r²SCAN+rVV10 gives an I atom (bonded to Al; accepting 2 H bonds from O; one of 3 alike) of intact adsorbed AlI3 on hydroxylated α-Al2O3(0001), with 15.3 bridging OH per nm² (coverage 0.73 per nm²) a bond length I-Al of 2.79 Å, a shortest hydrogen-bond length from H to its acceptor (accepted from O) of 2.47 Å and a height above the adsorbate-free surface's top heavy atom of 2.9 Å. harmonic transition-state theory on rev-vdW-DF2 predicts that the reaction Ti(CH3)Cp2* → TiCp2* + CH3* on Si-terminated TiSi(210) (axes b < c < a) (remark: this method missed its lab check on barriers; the surface itself rearranges; only an estimate, as no saddle converged) has a log10 of the forward rate constant in s⁻¹ (200 °C) of 5.4, a log10 of the forward rate constant in s⁻¹ (300 °C) of 6.7, a log10 of the forward rate constant in s⁻¹ (400 °C) of 7.6 and a log10 of the backward rate constant in s⁻¹ (300 °C, per site at unit coverages) of 6.7. r²SCAN ΔSCF on r²SCAN+rVV10 geometries predicts that a W atom (in F4W; bonded to 4 F, and to 2 O of the surface) of the adsorbed product of the step WF5* → WF4* + F* (earlier: WF6 dissociates at its bond to F) on bare monoclinic HfO2(-111) (coverage 0.76 per nm²) (remark: its lab check passed, but had no case like this; its calibration, in a metal, may not carry over; the product may have lower forms; less sure, as electrons probably drifted into a level that the hole pulls down; less sure for a transition metal in a compound) has a core-level W 4f7/2 binding energy (from the vacuum level of the adsorbate-free surface, calibrated to one measured line) of 41.68 eV. optB88-vdW//rev-vdW-DF2 predicts that atomic Ta adsorbed on Si-terminated TaSi2(10-12) precovered with 2.6 SiCl per nm² (1.53 nm² cell) (remark: the same calculation in rev-vdW-DF2 missed its lab check on clean surfaces) has a formation energy (against Ta(s)) of 0.58 eV and a change in adsorption energy from the clean surface (positive if weaker) of -0.38 eV. ωB97X-D3(BJ) gives the gas-phase abstraction Ti(N(CH3)2)3Cp + OH → Ti(CH3NCH2)(N(CH3)2)2Cp + H2O a Hirshfeld charge on the Ti in the first product of 0.32 e, a O-H distance (new bond in the second product) of 0.96 Å, a O-H Mayer bond order (new bond in the second product) of 1.00 and a Hirshfeld charge on the O in the second product of -0.33 e. rev-vdW-DF2 predicts that RuCl2(CO)3 adsorbed on Ru/Si-terminated CsCl-type RuSi(110) precovered with 3.1 N(CH3)2 per nm² (0.97 nm² surface supercell) (remark: this method missed its lab check on clean surfaces; the surface itself rearranges) has an adsorption energy (negative if bound) of -3.14 eV and a change in adsorption energy from the clean surface (positive if weaker) of 0.02 eV. r²SCAN+rVV10 gives a rearranged form of bare C54-TiSi2(001), after adsorbing 7.7 N per nm² (surface unit cell of 1.57 nm²) (remark: a rebuilt layer, which a real surface needn't reach) a mean Bader charge (added N bonded to 2 Si and 1 Ti) of -2.15 e, a mean N-Ti bond length (added N bonded to 2 Si and 1 Ti) of 1.995 Å and a mean N-Si bond length (added N bonded to 2 Si and 1 Ti) of 1.717 Å. HSE06 on r²SCAN geometries predicts that Cr on Si's site at the C core of the Lomer edge dislocation in SiC in F-43m, no. 216 (Burgers vector 1/2⟨110⟩, line along ⟨110⟩, glide plane (001), core structure: 5/7 ring, one defect per 12.3 Å of line) (remark: the same calculation in r2SCAN missed its lab check in Si; the crystal between the cell's cores is strongly sheared) has a binding energy to the dislocation (positive if they attract, charge 0) of 0.70 eV. r2SCAN predicts that an O atom (bonded to 3 In and 1 Ga; 3.49 Å from the defect) at an O vacancy holding one H (charge -1; as H on metal; the missing O was bonded to 2 In and 2 Ga; nearest metals In at 1.6 Å, In at 2.0 Å, Ga at 2.2 Å, Ga at 3.0 Å and Ga at 3.3 Å) in amorphous indium gallium oxide with an atomic In:Ga ratio of 2:1 (remark: such values missed their lab check; a learned potential made the glass; it may ionize in a larger cell; metals trap two of the electrons, and in HSE06 such forms are almost never as stable as charge +1; includes a lasting rearrangement of the glass) has a quadrupole coupling C_Q of ¹⁷O of -2.48 MHz and a field-gradient asymmetry η of 0.17. r2SCAN predicts that an In atom (bonded to 5 O; 3.97 Å from the defect) at interstitial H (charge -1; as H on metal; nearest metals In at 1.9 Å, In at 2.2 Å, Ga at 2.9 Å, Zn at 2.9 Å and In at 3.1 Å) in non-crystalline In–Ga–Zn oxide with [In]:[Ga]:[Zn] = 10:1:1 (remark: such values missed their lab check, which had only other elements; a learned potential made the glass; usually not the lowest form at this charge) has a quadrupole coupling C_Q of ¹¹⁵In of -201 MHz and a field-gradient asymmetry η of 0.45. HSE06-D3(BJ)//r²SCAN+rVV10 with a ωB97M-V cluster correction predicts that the reaction O-H* + BCl3 + MeNH2 → O-BCl2* + MeNH2·HCl (first ligand exchange) on α-cristobalite SiO2(101) with 4.9 single silanols per nm² (1.63 nm² cell) (remark: r2SCAN+rVV10 missed its lab check on barriers; a barrierless path may exist; a higher saddle may lie on the way; the saddle covers only a later part of the step) has an activation barrier (from the start of the path) of 0.23 eV, a transition-state energy (relative to the separated reactants) of -2.48 eV and an overall barrier (largest rise from any state to a later one, desorption included) of 1.57 eV. ωB97M-V/SMD//B3LYP-D4 with no outer waters gives the [Hg(C3H4N2)2(H2O)2]2+ cation in aqueous media (distorted seesaw, singlet, ligand bound by 2 ring N, protonated at ring N ×2; ligand, in any protonation state: pyrazole) an intrinsic atomic orbital charge on Hg of 1.39 e, a mean intrinsic atomic orbital charge per pyrazole ligand of 0.25 e, a mean intrinsic atomic orbital charge per water ligand of 0.06 e and an intrinsic atomic orbital charge on the most positive H of 0.429 e.